Crystal	Symmetry	Case	Theory	Remark	Result	observed
InAl3P3Bi	No. 156	-	N12	-	density of states within about 0.2 eV of the Fermi energy 0.122 states/eV per atom	-
CuAgSb	No. 216	-	PET-OMat-S (machine-learned potential)	-	isotropic aggregate V_P 3.538 km s⁻¹; polycrystalline shear wave velocity 1.668 km s⁻¹; elastic Debye temperature θ_D 206.0 K	-
ScNiC2	Amm2	-	PBEsol	-	E_form -0.4 eV per atom	-
CaNaRbH4	No. 107	-	r2SCAN	without LO-TO splitting	maximum zone-center phonon frequency (no LO-TO splitting) 1274 1/cm	-
PtScC2	No. 129	lattice fixed to that of ScCoC2	r2SCAN	-	average nearest-neighbour interatomic distance 1.712 angstrom; ⟨d⟩ from the Pt site to its 4 NNs 2.167 angstrom	-
WMo5	No. 12	-	PBEsol	-	D_calc 11.93 g/cm3; average nearest-neighbour interatomic distance 2.713 angstrom; a 9.915 angstrom; cell length b 3.131 angstrom; length of lattice vector c 6.270 angstrom; lattice angle β of the conventional cell 108.4 degrees	-
ZnMgSi2N4	No. 82	-	G0W0+BSE	-	BSE refractive index at 589 nm 2.167	-
CuLu3O6	No. 2	uniaxial [100] strain of +3%, laterally clamped	LDA	-	computed VBM–CBM gap 0.4 eV	-
Ta3NaCs2O9	No. 164	-	HSE06	-	E_form -2.5 eV per atom	-
ceria (CeO2)	Fm-3m	-1.5% uniaxial strain along [001]	HSE06	-	computed VBM–CBM gap 3.5 eV	unstrained CeO2 (Fm-3m): band gap 3.2 eV (approximate value)
VTiGe	No. 25	-	r2SCAN	-	D_calc 6.334 g/cm3; average nearest-neighbour interatomic distance 2.552 angstrom; a 3.532 angstrom; cell length b 3.603 angstrom; length of lattice vector c 7.064 angstrom; mean first-shell distance at the V site 2.582 angstrom	-
HfBiFeCaO6	No. 146	-	MACE-MPA-0 (machine-learned potential)	not the ground state	atomic volume 14 Å³/atom	-
ordered GdAs0.2Sb0.8	No. 139	-	MACE-MPA-0 (machine-learned potential)	-	atomic volume 30 Å³/atom	-
K2H2Se	C2/c	-	r2SCAN	doubtful: this method may have relaxed the cell to another structure than the given one	harmonic average of the effective mass of holes over crystal directions 4.333 m0	-
Cu3Ru2	No. 139	-	r2SCAN	-	E_form 0.3 eV per atom	-
SrLaAgSn	F-43m	-	AM05	-	density of states within about 0.2 eV of the Fermi energy 0.510 states/eV per atom; Fermi velocity averaged over the Fermi surface 3.269 10⁵ m/s	-
PbCs2ClBr5	No. 107	-	PET-OMat-S (machine-learned potential)	-	atomic volume 40 Å³/atom	-
Ti4ScHf3As4	No. 107	lattice fixed to that of Hf3ScTi4P4	PBEsol	without LO-TO splitting	maximum zone-center phonon frequency (no LO-TO splitting) 399 1/cm	-
CdMgSeTe	No. 160	lattice fixed to that of MgZnSeTe	PBEsol	-	computed VBM–CBM gap 1.1 eV	-
In3Al4P6As	R3m	-	HSE06	-	computed smallest direct gap 2.272 eV	-
NbAsS	No. 71	uniaxial [001] strain of -3%	SevenNet-0 (machine-learned potential)	without LO-TO splitting	maximum zone-center phonon frequency (no LO-TO splitting) 301 1/cm	-
In3ZnAg4La2	No. 38	-	r2SCAN	-	E_form -0.3 eV per atom	-
ordered AlAs0.5Sb0.5	No. 25	-	PET-OMAD-S (machine-learned potential)	-	elastic Debye temperature θ_D 309.6 K	-
Ta2W2Re	I4mm	-	HSE06	-	min. optical phonon freq. at Γ (imag. as negative) 104.1 1/cm	-